Computed values

* a-InGaZnO4, O atom (bonded to 2 In and 1 Zn; 3.61 Å from the defect) at interstitial H (charge +1; as a hydroxyl; nearest metals Ga at 2.3 Å, Zn at 2.6 Å, In at 2.8 Å, In at 2.9 Å and In at 3.0 Å): r²SCAN (remark: not checked against measurements; a learned potential made the glass; includes a lasting rearrangement of the glass; without the cell's charged background, about 0.2 eV higher per unit of positive charge; with the core hole its sign may differ) ΔEB(O 1s, initial state) with respect to the pristine-film O average -0.48 eV, initial-state oxygen 1s core-electron binding energy minus that of the same atom without the defect -0.08 eV
* a Si dangling bond (backed by two N and one O) near the interface of Si4O5N2 on Si(001), 1.9 Å into the amorphous Si4O5N2 from interface 1: HISS (remark: one site in one model; one charge is only metastable; the same calculation in HSE06 missed its lab check) E(0/-1) − EV, with EV of Si 1.98 eV
* gaseous IrS2, name: iridium disulfide: ωB97M-V//ωB97X-D3(BJ) (remark: spin-contaminated) electronic energy of the quartet relative to the doublet 0.18 eV
* a-SiO2 (4.1 OH/nm²), reaction PhCOOH → C7H5O2* + H* (by O-H scission, opening one of the surface's Si-O bonds; PhCOOH = benzoic acid), 1.45 nm² cell, gas at 10 Pa: transition-state theory on r2SCAN+rVV10 (remark: this method missed its lab check on sticking probabilities; one patch of a glass that a learned potential made; the product can fall back, so it assumes a further step that takes 1 s; the slab has a lower form; with estimated vibrations) log10 of the net turnover frequency in s⁻¹ at 150 °C, neglecting competing reactions -9.1, log10 of the net turnover frequency in s⁻¹ at 250 °C, neglecting competing reactions -8.9, log10 of the net turnover frequency in s⁻¹ at 350 °C, neglecting competing reactions -9.6, log10 of the net turnover frequency in s⁻¹ at 450 °C, neglecting competing reactions -10.2
* reaction CH2FO(g) + e⁻ → HCOF⁺(g) + H⁻(g) + e⁻, parent molecule: fluoromethoxy radical: B2GP-PLYP-D3(BJ)//ωB97X-D3(BJ) (remark: not checked against measurements) minimum energy thermochemically required for the reaction at 0 K 12.12 eV
* gas-phase reaction Rh(hfac)3 + H2 → RhH(hfac)2 + Hhfac, hfac: hexafluoroacetylacetonato: PBE0-D3(BJ) (remark: not checked against measurements; oxidative addition wasn't searched) enthalpy of activation at 298 K (one step, relative to separated reactants) 153.8 kJ mol⁻¹, Eyring activation entropy of one step at 298 K and 1 bar, with separated reactants as reference -87 J/(mol K)
* SiH4 adsorbed on a bare NiAl(110) slab, coverage 1.08 per nm², intact: RPBE (remark: the same calculation in r2SCAN+rVV10 missed its lab check; partly dissociated, with a bond stretched by over 18%) Ead (negative values indicate attraction to the surface) -0.38 eV
* gas-phase reaction [SbF3]2 → 2 SbF3: a collision-limit estimate on ωB97M-V//PBE0-D3(BJ) (remark: not checked against measurements; the dimer is a loose pair) log₁₀ of the upper-bound high-pressure-limit rate coefficient in s⁻¹ at 200 °C 12.2
* clean (110)-oriented GaAs surface, reaction Al(CH3)3(g) → Al(CH3)2* + CH3* (dissociative adsorption; Al(CH3)2 goes to the Ga atom and CH3 to the As atom) at two top atoms that surface each other across a trough (bare Ga and bare As), 1.35 nm² cell: r2SCAN+rVV10 net charge of the reacting Ga atom from Bader analysis of the transition state 0.13 e, net charge of the reacting As atom from Bader analysis of the transition state -0.51 e, net charge of the reacting Al atom from Bader analysis of the transition state 2.16 e, net charge of the reacting C atom from Bader analysis of the transition state -0.22 e
* a parallel bilayer of WS2 in AbA BcB stacking, sites lettered from the bottom, anions in capitals: rev-vdW-DF2 in Quantum ESPRESSO on VASP's geometries (remark: not checked against measurements) dipole potential step (upper vacuum relative to lower vacuum) -60.6 mV
* bare TiN(100) slab, reaction imidazole → C3H3N2* + H* (by C-H scission, on the surface's metal atoms), 1.16 nm² cell, gas at 10 Pa: transition-state theory on r2SCAN+rVV10 (remark: this method missed its lab check on sticking probabilities; assumes that the H is carried off; its electronic state is in doubt) log10 of the net turnover frequency in s⁻¹ at 150 °C, neglecting competing reactions 1.6, log10 of the net turnover frequency in s⁻¹ at 250 °C, neglecting competing reactions 1.5, log10 of the net turnover frequency in s⁻¹ at 350 °C, neglecting competing reactions 1.3, log10 of the net turnover frequency in s⁻¹ at 450 °C, neglecting competing reactions 1.2
* amorphous fluorinated silicon oxide (SiOF) with 7 at.% fluorine (simulation cell Si36F8O68), one He atom: PBE0-D3(BJ) on r2SCAN+rVV10 geometries (remark: not checked against measurements; the glass is a bond-switching model) overall permeation barrier along the optimal minimum-energy path (MEP) through the glass, referenced to the isolated gas species (5-cell median) 0.16 eV, activation energy for diffusion, from the most stable site to the top of the easiest path through the glass (median of 5 cells) 0.21 eV
* one added water molecule (whole or as two hydroxyls) in amorphous In-Zn oxide (In:Zn = 1:1), at a site beside a void where it rests at charge 0 as two hydroxyls, with O bonded to Zn at 1.99 Å, Zn at 2.10 Å, In at 2.30 Å, and O bonded to In at 2.15 Å, In at 2.23 Å: HSE (remark: a learned potential made the glass; not checked against measurements, and a related check on crystals missed; one site in one model) ΔE(molecule → 2 OH) -0.46 eV
* gas-phase reaction AsEt3 → AsHEt2 + C2H4: r2SCAN-D4//PBE0-D3(BJ) (remark: not checked against measurements) reaction enthalpy ΔHr at T = 298 K 113.8 kJ mol⁻¹
* single aluminum solute atom on a substitutional site 1.4 Å below the (100) surface of molybdenum: r2SCAN+rVV10 on rescaled rev-vdW-DF2 geometries (remark: the same calculation in rev-vdW-DF2 missed its lab check on pure metals) formation energy of substitutional Al on the Mo site (referenced to the elemental solids) 0.23 eV, segregation energy ΔE_seg referenced to a like site 4.6 Å beneath the surface (negative values favour this site) 0.39 eV
* a-AlOF, reaction Al* + 3 F* + 3 SiH4(g) → Al vacancy + AlH3(g) + 3 SiH3F(g) at a top Al atom (originally bonded to 4 F and 2 O), in a rebuilt form of the surface, 1.39 nm² cell: r2SCAN+rVV10 (remark: this method missed its lab check on which materials etch; one site of one small amorphous model) ΔE_overall per atom removed 7.46 eV